Simulation summary

Within BEEF-vdW, SnSe2 (R-3m, rhombohedral) (lattice parameters set to ZrSe2 values) is found to have a calculated min. direct gap of 0.745 eV. In experiments on unstrained SnSe2 (CdI2 type, P-3m1), the smallest direct gap is 1.62 eV (single crystal, 300 K, forbidden direct transitions, optical absorption edge).
BaMg2P2 (I4/mmm, tetragonal) was studied in HSE06, where its calculated min. direct gap equals 1.962 eV.
CaZn2TeO6 (R3, rhombohedral) was studied in DD-r2SCANH, where its calculated min. direct gap equals 5.190 eV.
Within WC, Ba3SrGe2Te8 (Pm) (remark: doubtful: the gap is so narrow that the bands may be crossed or inverted) is found to have a calculated min. direct gap of 0.285 eV.